* B2 ScIr (Pm-3m), (110) surface, 13.5 Å film: hybrid DFT (HSE06) theoretical bandgap 0.00 eV
* IrN2 (P21/c): hybrid DFT (HSE06) theoretical bandgap 1.05 eV
* Zr2CoNi (010) surface (No. 11), 4.0 Å film: HISS theoretical bandgap 0.00 eV
* Ca2Ni2Zn (100) surface (No. 71), 6.1 Å film: hybrid DFT (HSE06) theoretical bandgap 0.00 eV
* Ti2Mo2Ru (110) surface (No. 139), 4.4 Å film: rev-vdW-DF2 theoretical bandgap 0.00 eV
* Ir3CuZn4 (No. 139): rev-vdW-DF2 theoretical bandgap 0.00 eV
* La2NiAgZn (P21/m): HISS+SOC theoretical bandgap 0.00 eV
* AcHO2 (100) surface (No. 11), 17.3 Å film: TASK (remark: doubtful: the result may have an error that comes from the set-up or the analysis) theoretical bandgap 4.24 eV
* TaNbC (11-20) surface (No. 156), 7.8 Å film: DFT (LDA) theoretical bandgap 0.00 eV
* InMnGaF6 (11-20) surface (No. 149), 8.1 Å film: DFT (r2SCAN) theoretical bandgap 3.26 eV
* ScAuAl (No. 190): HISS theoretical bandgap 0.00 eV
* magnesium sulfide (MgS) (No. 136), (001) facet, 10.2 Å film: vdW-DF-cx theoretical bandgap 3.13 eV
* InAl3P2As2 (Cm): N12-SX theoretical bandgap 2.29 eV
* Ru2CoNiAl4 (No. 65): AM05 theoretical bandgap 0.00 eV
* LuH2Br (No. 166), 2D form, 2 layers: HSEsol theoretical bandgap 2.23 eV
* WTaMoRu5 (No. 8): HISS theoretical bandgap 0.00 eV
* LaAg2Al2 (100) surface (No. 129), 11.0 Å film: hybrid DFT (HSE06) theoretical bandgap 0.00 eV
* CdAlSbSe (No. 160): mBEEF theoretical bandgap 1.09 eV
* K3TiCl6 (R-3): HISS theoretical bandgap 4.19 eV
* WGe2 (I4/mmm), (101) surface, 12.3 Å film: HSEsol theoretical bandgap 0.00 eV
* HgSn3SbAs (010) surface (No. 11), 4.1 Å film: hybrid DFT (HSE06) theoretical bandgap 0.00 eV
* MgSn2Sb2 (Cmc21), (100) surface, 9.5 Å film: DFT (r2SCAN) theoretical bandgap 0.00 eV
* Ti5AlSn2 (101) surface (No. 140), 11.5 Å film: hybrid DFT (HSE06) theoretical bandgap 0.00 eV
* SrIr2Ge2 (100) surface (No. 139), 4.2 Å film: HISS theoretical bandgap 0.00 eV